Calculated properties

According to DFT-r2SCAN, the wurtzite zinc(II) oxide(11-20) surface has a surface energy per unit area of 1.17 J/m². At the r2SCAN+rVV10 level, hexagonal NbN(10-10) on CdGeAs2(100) (remark: this method failed a lab check: work of separation) shows an interface separation energy of 0.849 J/m². According to HSE06 + SOC, Si0.625Ge0.3125Sn0.0625/Si0.25Ge0.75 on Si0.25Ge0.75(001) has a conduction band offset (Si0.25Ge0.75 relative to Si0.625Ge0.3125Sn0.0625) of 0.288 eV, a valence band offset (Si0.625Ge0.3125Sn0.0625 relative to Si0.25Ge0.75) of -0.194 eV, a calculated band gap of Si0.625Ge0.3125Sn0.0625 of 0.831 eV and a calculated band gap of Si0.25Ge0.75 of 0.925 eV. At the r2SCAN+rVV10 with HSE06 band edges level, I4/mmm Ba4Sb2O(001) on Fm-3m Cs2SnCl6(100) shows a valence band offset (Ba4Sb2O relative to Cs2SnCl6) of 3.63 eV and a conduction band offset (Ba4Sb2O relative to Cs2SnCl6) of 0.670 eV. According to HSE06 with r2SCAN's spin-orbit shift, ZrNI on GaS has a calculated band gap of GaS of 3.30 eV and a calculated band gap of ZrNI of 1.17 eV. At the r2SCAN+rVV10 with HSE06 band edges level, Cu(100)/1L WSi2N4 (remark: this method failed a lab check: a barrier's change between two contacts, against spectra) shows a Schottky barrier to the conduction band of 0.691 eV and a Schottky barrier to the valence band of 2.00 eV. According to r2SCAN+rVV10 with HSE06 band edges, I-42d CuInSe2(101) on Pm-3m BaSnO3(110), fit 2 has a valence band offset (CuInSe2 relative to BaSnO3) of 2.36 eV and a conduction band offset (CuInSe2 relative to BaSnO3) of 0.519 eV. At the r2SCAN+rVV10 with HSE06 band edges level, InGaO3(0001) on top of CaO(100), lattice match 2 shows a valence band offset (InGaO3 relative to CaO) of -1.73 eV and a conduction band offset (InGaO3 relative to CaO) of -3.75 eV. According to r2SCAN+rVV10, Fm-3m Cu(111) on P-3m1 Cs2PtC2(10-10), fit 2 has a shortest film–substrate distance of 3.46 angstrom and an interface dipole barrier of 3.23 eV. At the r2SCAN+rVV10 with HSE06 band edges level, LuPO4(100) on top of MoSe2(0001) shows a valence band offset (LuPO4 relative to MoSe2) of -3.51 eV and a conduction band offset (LuPO4 relative to MoSe2) of 3.38 eV. At the r2SCAN with HSE06 band edges level, Al/InAlP2(110) (remark: this method failed a lab check: a barrier's change between two contacts on one III–V crystal; this method failed a lab check: a barrier's change between two nitrides or other such compounds on Si or Ge) shows a Schottky barrier to the conduction band of 1.03 eV and a Schottky barrier to the valence band of 1.21 eV. At the r2SCAN+rVV10 level, Pt(100) on AlGa3N4(010) [wurtzite (11-20)] (remark: this method failed a lab check: work of separation) shows an interface separation energy of 2.68 J/m². At the r2SCAN+rVV10 with HSE06 band edges level, SiGe(110) on top of cubic ZnS(110) shows a valence band offset (SiGe relative to ZnS) of 2.25 eV and a conduction band offset (SiGe relative to ZnS) of -0.147 eV. At the r2SCAN+rVV10 level, Pt(100) on TiW(100) [bcc (100)] shows an interface separation energy of 6.46 J/m², a shortest film–substrate distance of 2.54 angstrom and a ΔΦ (Pt relative to TiW) of 1.98 eV. At the r2SCAN+rVV10 level, YB2(10-11) on WS2(0001) (remark: this method failed a lab check: work of separation) shows an interface separation energy of 0.780 J/m². At the r2SCAN+rVV10 with HSE06 band edges level, TlBiTe2(11-20) on top of Si(110), lattice match 4 shows a valence band offset (TlBiTe2 relative to Si) of -0.0725 eV and a conduction band offset (TlBiTe2 relative to Si) of -0.992 eV. According to r2SCAN+rVV10, the 2D heterostructure PbI2/PbFI has an areal binding energy of 8.67 meV Å⁻², a van der Waals gap of 3.78 angstrom and an interfacial dipole step ΔV of -0.00501 eV. According to r2SCAN+rVV10, Ti5Al2C3(0001) on CdTe(110) (remark: this method failed a lab check: work of separation) has an interface separation energy of 2.25 J/m². At the DFT-r2SCAN level, orthorhombic zirconium monogermanide [Pnma, #62] shows a shear elastic modulus of 75 GPa and a Young's modulus of 190 GPa. At the r2SCAN+rVV10 with HSE06 band edges level, GaS on WTe2 shows a conduction band offset (GaS relative to WTe2) of 0.0563 eV. According to r2SCAN+rVV10, AgInSe2(110) on GaSb(110) has an interface separation energy of 1.10 J/m², a shortest film–substrate distance of 2.45 angstrom and an interface dipole barrier of 0.340 eV. At the r2SCAN+rVV10 level, BaS3(100) on Bi2Se3(0001) shows an interface separation energy of 0.338 J/m², a shortest film–substrate distance of 3.21 angstrom and an interface dipole barrier of -0.0819 eV. At the r2SCAN+rVV10 with HSE06 band edges level, LaOF(100) on top of SrTiO3(110), lattice match 3 shows a valence band offset (LaOF relative to SrTiO3) of 0.331 eV and a conduction band offset (LaOF relative to SrTiO3) of 3.39 eV. At the r2SCAN+rVV10 level, trigonal GeO2(10-10) on BaSiN2(010) shows an interface separation energy of 1.08 J/m², a shortest film–substrate distance of 2.46 angstrom and an interface dipole barrier of 3.74 eV.